DFT results

Crystal, Space group, Method, Result
Ba₄PdIn, C2/c, r2SCAN, electric field gradient Vzz at Pd -4.37 ×10²¹ V/m²; asymmetry parameter η of the Pd EFG tensor 0.29; Pd quadrupolar coupling constant CQ (absolute value) 69.7 MHz; max. NQR freq. (Pd) 20.6 MHz; electric field gradient Vzz at In 10.4 ×10²¹ V/m²; asymmetry parameter η of the In EFG tensor 0.34
Sc₃TiCo₂, Cmcm, r2SCAN, electric field gradient Vzz at Ti 3.95 ×10²¹ V/m²; asymmetry parameter η of the Ti EFG tensor 0.49; Ti quadrupolar coupling constant CQ (absolute value) 23.6 MHz; max. NQR freq. (Ti) 4.93 MHz; electric field gradient Vzz at Co -4.80 ×10²¹ V/m²; asymmetry parameter η of the Co EFG tensor 0.03
BaSi(PO₄)₂, C2/m, r2SCAN, electric field gradient Vzz at Ba -9.12 ×10²¹ V/m²; asymmetry parameter η of the Ba EFG tensor 0.35; Ba quadrupolar coupling constant CQ (absolute value) 52.0 MHz; max. NQR freq. (Ba) 26.5 MHz; electric field gradient Vzz at Si -1.26 ×10²¹ V/m²; asymmetry parameter η of the Si EFG tensor 0.46
BaYMn₂O₅, P4/nmm, r2SCAN+U, electric field gradient Vzz at Ba 11.1 ×10²¹ V/m²; asymmetry parameter η of the Ba EFG tensor 0.00; Ba quadrupolar coupling constant CQ (absolute value) 63.5 MHz; max. NQR freq. (Ba) 31.7 MHz; electric field gradient Vzz at Y -0.04 ×10²¹ V/m²